Computed values

* monoclinic CuNCO (space group P2_1/m, monoclinic), biaxial ε∥ = +0.75%, (001) plane: PET-OMat-S+D3(BJ) (machine-learned potential) volume per atom 13.5 Å³/atom